Simulation summary

When Ag6Al2Si2O9 (P-1) is calculated with r²SCAN, the volumetric mass density is 5.52 g/cm³, the E_hull (compound itself excluded from the hull) is 63 meV per atom and the E_coh is 4.96 eV atom⁻¹.

When H4SeO3Cl2 (P1) is calculated with r²SCAN+D4, the volumetric mass density is 2.03 g/cm³ and the E_hull (compound itself excluded from the hull) is 33 meV per atom.

When PdSeS (Pc, No. 7) is calculated with vdW-DF3-opt2, the volumetric mass density is 5.91 g/cm³ and the E_hull (compound itself excluded from the hull) is 39 meV per atom.

We ran r²SCAN+rVV10 on PbTiO3 (R-3, No. 148) and found that its volumetric mass density is 6.62 g/cm³ and its E_coh is 5.87 eV atom⁻¹. When PbTiO3 (P4mm) is measured, the density is 7.9 g/cm³ (single crystal).

When V4Sb2H (I4/mmm, No. 139) is calculated with r²SCAN, the volumetric mass density is 6.75 g/cm³, the E_hull (compound itself excluded from the hull) is -7 meV per atom, the E_coh is 4.02 eV atom⁻¹ and the N(EF) is 0.31 per eV per atom.

When Rb2NaGaBi2 (Ibam, No. 72) is calculated with GGA-PBE, the volumetric mass density is 4.91 g/cm³, the E_hull (compound itself excluded from the hull) is -36 meV per atom and the E_coh is 2.08 eV atom⁻¹.

When Cs2KTiF6 (Immm) is calculated with r²SCAN+U, the volumetric mass density is 4.11 g/cm³ and the E_hull (compound itself excluded from the hull) is -47 meV per atom.

When Li3CoH6 (Fm-3m, No. 225) (NSP calculation) is calculated with r²SCAN, the volumetric mass density is 1.99 g/cm³ and the E_coh is 2.70 eV atom⁻¹.